Simulation summary

GAM gives monoclinic K2TeSe3(0 0 1) [P21/c] (12.5 Å slab) a valence band maximum below the vacuum level of 5.13 eV.
HSE06+D3(BJ) predicts that the Ti_Hf defect in monoclinic HfScTe4 [P2/m] (1 out of 4) has an energy of substitution of 0.55 eV.
HSE predicts that the As_Al^{0} defect (site 2 of 8) in monoclinic Al8PAs5Sb2 [Pm] (supercell size: 48 atoms) has a calculated maximum bandgap in the neighbourhood of the Fermi energy of 0.848 eV and a calculated occupied-unoccupied gap of 0.848 eV.
GGA-PBEsol gives hexagonal FeTaB4(11-20) [P6/mmm] (4.6 Å slab) a net spin moment of 0.17 μB per atom.
r2SCAN+SOC predicts that a neutral In vacancy (site 1 of 7) in In7GaP5As3 [P3m1] (48-atom cell, from the pure elements) (remark: doubtful: it includes the strain energy of another functional's geometry) has an E_f of 4.42 eV.
rigid-ion Morse (force field) gives tetragonal ZrGeO4 [P4/nbm] a Debye temperature (elastic) of 604.2 K.
r2SCAN+rVV10 predicts that the V_Hg^{0} defect in rhombohedral NiHg2TeO6 [R-3] (supercell size: 40 atoms) (remark: not the ground state) has a total magnetization of the cell of 10 μB and a largest single-site spin moment (m_max) of 1.834 μB.
PBEsol+DMFT gives tetragonal Ni4PtCo2Fe [P4/mmm] a largest persistent d-electron local moment in the paramagnet of 2.560 μB and a largest unscreened (instantaneous) d-shell local moment of 2.788 μB.
GGA-PBEsol gives triclinic Zn2Sn2P2BiSb [P1] a ρ_calc of 5.882 g/cm3, a mean nearest-neighbour (NN) spacing of 2.480 Å, an a of 5.987 Å, a unit cell dimension b of 6.020 Å, a cell parameter along the c axis of 7.302 Å and a mean Sb–neighbor distance (4 nearest neighbors) of 2.731 Å.
r2SCAN+D3(BJ)-ATM gives MgSc2Au4Al [R-3m] a N(E) within ~0.4 eV of E_F of 0.431 states/eV per atom.
MACE-MPA-0 (machine-learned potential) predicts that cubic HfS2 [Fd-3m] has an arithmetic mean of the Voigt and Reuss shear moduli of 29.35 GPa, a modulus of elasticity (Hill average) of 72.88 GPa, an elastic constant C11 of 76.50 GPa, an elastic constant C12 of 32.28 GPa, an elastic constant C44 of 35.47 GPa and a ν_H of 0.242.
r²SCAN predicts that a neutral Sc vacancy (site 4 of 4) in YSc4AlN6 [Cm] (24-atom cell) has an avg. 1NN radial relaxation around the defect (+ outward, − inward) of 0.097 Å and a maximum displacement of a host atom from its unrelaxed position of 0.148 Å.
optB88-vdW gives tetragonal CoIrSrSi2 [I-4m2] a N(E) within ~0.2 eV of E_F of 0.362 states/eV per atom.
r²SCAN predicts that the Mn_Co defect in L21 AlFeCo2 (1 out of 16) has an a of 5.687 Å, an average distance from the dopant site to its 8 nearest neighbors of 2.523 Å and a volume change per atom of 1.499 %.
mBEEF gives the P_N defect (site 6 of 6) in monoclinic GaIn3Sc2N6 [Cm] (1 out of 24) (remark: doubtful: it includes the strain energy of another functional's geometry) an energy of substitution of 2.96 eV.
HSE gives monoclinic Sb2Se3(0 1 0) [P21/m] (6.0 Å slab) a mean nearest-neighbour (NN) spacing of 2.506 Å, a vertical distance between the film's topmost and bottommost nuclei of 6.280 Å and a minimum interatomic distance of 2.402 Å.